Computed values

## SbInNi₂O₆ in R3, under biaxial strain of +2% in the (0001) plane
DFT-PBEsol results
strain along the (0001) plane normal: -2.258 %

## ordered Sn₀.₂₅Ge₀.₂₅Si₀.₅O₂ in Pm
GW (G₀W₀@PBE) results
calculated minimum vertical band gap: 4.156 eV

## GeSi₂N₄ in Pm
DFT-PBE results
cell parameter a: 7.803 Å
b lattice parameter: 2.985 Å
c lattice constant: 7.813 Å
ρ: 3.886 g/cm³
average nearest-neighbor distance: 1.763 Å
conventional-cell β: 119.8 deg

## MoCSi in I4mm
rSCAN results
near-Fermi-level density of states (DOS, window half-width ≈ 0.2 eV): 0.602 states/eV per atom
average electron speed at the Fermi level: 4.665 10⁵ m/s

## wurtzite GaN in P63mc, +1.5% uniaxial strain along [11-20]
DFT-PBEsol results
lowest Γ-point phonon frequency excluding acoustic modes (imaginary reported as negative): 135.9 1/cm
orientationally averaged electronic relative permittivity εr,∞: 5.943
polarization-averaged long-wavelength refractive index: 2.438
experiment: unstrained GaN (P63mc): electronic permittivity 5.35; unstrained GaN (wurtzite, P63mc): refractive index 2.4 (at 555 nm, 300 K)

## Co₂IrSi₆ in P3̄m1
DFT (LDA) results
near-Fermi-level density of states (DOS, window half-width ≈ 0.2 eV): 0.332 states/eV per atom

## cesium chloride in Pm3̄m, same cell size and shape as CsBr
DFT-PBE results
calculated minimum vertical band gap: 4.490 eV
experiment: unstrained CsCl (CsCl type, Pm-3m): band gap 8.3 eV (mostly low-temperature values)

## InBi₃Se₃Te₃, 2D sheet
WC results
remark: doubtful
ionization potential: 5.6 eV